Hf2CoMg (F-43m)
functional: hybrid DFT (HSE06)
density of states within about 0.2 eV of the Fermi level: 0.260 states/eV per atom
spin polarisation near the Fermi level: 79.58 %
largest spin moment on one atom: 1.737 μB

intermetallic Ag2PdSn (P2_1/m), +4.5% shear strain between [010] and [100]
functional: DFT-PBEsol
density of states within about 0.2 eV of the Fermi level: 0.350 states/eV per atom
energy relative to the unstrained cell: 1.396 meV/atom
shear stress: 0.618 GPa

ordered LaIr2Ge0.5Si1.5 (P-4m2), -2.4% biaxial strain in the (001) plane
functional: N12
remark: doubtful
density of states within about 0.2 eV of the Fermi level: 0.614 states/eV per atom

intermetallic CuPdNi2Al2 (Amm2)
functional: hybrid DFT (HSE06)
density of states within about 0.2 eV of the Fermi level: 0.310 states/eV per atom

strontium zirconium ruthenium oxide (Sr2ZrRuO6) (Fm-3m)
functional: PBEsol+SOC
density of states within about 0.2 eV of the Fermi level: 0.267 states/eV per atom
largest spin moment on one atom: 1.392 μB
largest orbital moment on one atom, in size: 0.048 μB

BaMnSb (P4/nmm)
functional: MS2
remark: not the ground state
density of states within about 0.2 eV of the Fermi level: 0.528 states/eV per atom
spin polarisation near the Fermi level: -80.53 %
largest spin moment on one atom: 3.745 μB

TaNbMo2 (Pmmm)
functional: optB88-vdW
density of states within about 0.2 eV of the Fermi level: 0.671 states/eV per atom
mean Fermi velocity: 6.868 10⁵ m/s

ZrVS3Se (Pm)
functional: MS-B86bl
density of states within about 0.2 eV of the Fermi level: 0.312 states/eV per atom
spin polarisation near the Fermi level: 75.78 %
largest spin moment on one atom: 1.306 μB

barium tantalum phosphide (BaTaP2) (R-3m)
functional: DFT (r2SCAN)
density of states within about 0.2 eV of the Fermi level: 0.551 states/eV per atom
mean Fermi velocity: 4.313 10⁵ m/s

Si5CSn4 (R3m), at 6 GPa
functional: DFT-PBEsol
density of states within about 0.2 eV of the Fermi level: 0.123 states/eV per atom

Gd2B3C2 (Cmmm), -0.75% uniaxial strain along [001]
functional: hybrid DFT (HSE06)
density of states within about 0.2 eV of the Fermi level: 0.216 states/eV per atom
spin polarisation near the Fermi level: 13.30 %
largest spin moment on one atom: 7.053 μB

intermetallic La4IrRh3Au2 (Cm), +1.5% uniaxial strain along [100]
functional: vdW-DF-cx
density of states within about 0.2 eV of the Fermi level: 0.688 states/eV per atom

ordered LaAs0.8Sb0.2 (I4/mmm), +0.75% biaxial strain in the (001) plane
functional: hybrid DFT (HSE06)
density of states within about 0.2 eV of the Fermi level: 0.040 states/eV per atom

barium zirconium nitride (BaZrN2) (R-3m), +1.6% biaxial strain in the (10-10) plane
functional: TM
remark: doubtful: the average over energy may be far from the value at the Fermi level itself, and can even change the other way
density of states within about 0.2 eV of the Fermi level: 0.167 states/eV per atom

intermetallic YPdAl5 (P4/mmm)
functional: hybrid DFT (HSE06)
density of states within about 0.2 eV of the Fermi level: 0.269 states/eV per atom
shear modulus (Hill average): 66.25 GPa
Young's modulus (Hill average): 161.4 GPa
elastic constant C11: 203.8 GPa
elastic constant C12: 21.06 GPa
elastic constant C13: 51.66 GPa

intermetallic W2Mo (Cmcm), +0.8% biaxial strain in the (001) plane
functional: DFT-PBEsol
density of states within about 0.2 eV of the Fermi level: 0.514 states/eV per atom
energy relative to the unstrained cell: 3.274 meV/atom
mean in-plane stress, positive in tension: 4.136 GPa

intermetallic PtPd2Al (P4/mmm), on the lattice of PtPd2In
functional: DFT (LDA)
density of states within about 0.2 eV of the Fermi level: 0.828 states/eV per atom
mean Fermi velocity: 3.469 10⁵ m/s

A15 Nb3Si (Pm-3n), +2.4% uniaxial strain along [001], other dimensions held
functional: AM05
density of states within about 0.2 eV of the Fermi level: 1.270 states/eV per atom

Mn2Au3 (I4/mmm)
functional: DFT-PBEsol
density of states within about 0.2 eV of the Fermi level: 0.441 states/eV per atom
spin polarisation near the Fermi level: -27.69 %
largest spin moment on one atom: 3.792 μB

Fe3Ni7 (C2/m)
functional: HSE03
density of states within about 0.2 eV of the Fermi level: 0.211 states/eV per atom
spin polarisation near the Fermi level: 0.05 %
largest spin moment on one atom: 3.474 μB

zirconium molybdenum nitride (Zr4MoN4) (I4/m), +0.75% biaxial strain in the (001) plane
functional: DFT (LDA)
density of states within about 0.2 eV of the Fermi level: 0.262 states/eV per atom

vanadium iron boride (VFe2B4) (Immm)
functional: DFT (r2SCAN)
density of states within about 0.2 eV of the Fermi level: 0.484 states/eV per atom
spin polarisation near the Fermi level: -56.71 %
largest spin moment on one atom: 1.577 μB

intermetallic Ta5Ru (Cmmm), +1.5% shear strain between [010] and [100]
functional: DFT (LDA)
density of states within about 0.2 eV of the Fermi level: 0.744 states/eV per atom

intermetallic AgBi2 (P-3m1)
functional: PBEsol+D3
density of states within about 0.2 eV of the Fermi level: 0.618 states/eV per atom
mean Fermi velocity: 8.052 10⁵ m/s

intermetallic Ti2VMo2 (R-3m), at 2 GPa
functional: HSE12s
density of states within about 0.2 eV of the Fermi level: 0.969 states/eV per atom

LiPd2In (Fm-3m)
functional: hybrid DFT (HSE06)
density of states within about 0.2 eV of the Fermi level: 0.347 states/eV per atom
mean Fermi velocity: 9.409 10⁵ m/s

AuSn4 (I41/a)
functional: LAK
density of states within about 0.2 eV of the Fermi level: 0.461 states/eV per atom

intermetallic CrRuFe2 (P4/mmm)
functional: revTPSS
remark: doubtful
density of states within about 0.2 eV of the Fermi level: 1.032 states/eV per atom
mean Fermi velocity: 3.388 10⁵ m/s
spin polarisation near the Fermi level: -30.13 %
largest spin moment on one atom: 1.860 μB

In4CaBi2 (C2/m), on the lattice of Li4CaBi2
functional: DFT (r2SCAN)
density of states within about 0.2 eV of the Fermi level: 0.575 states/eV per atom

nickel copper antimonide (Ni5CuSb2) (R-3m)
functional: DFT-PBEsol
density of states within about 0.2 eV of the Fermi level: 0.564 states/eV per atom

LaZrPd6 (P4/mmm), -0.75% uniaxial strain along [100]
functional: r²SCAN-L
density of states within about 0.2 eV of the Fermi level: 0.185 states/eV per atom
energy relative to the unstrained cell: 0.467 meV/atom
uniaxial stress, positive in tension: -1.104 GPa

Zr3ReAl3Si2 (P-62m), +3% uniaxial strain along [0001]
functional: vdW-DF3-opt2
density of states within about 0.2 eV of the Fermi level: 0.563 states/eV per atom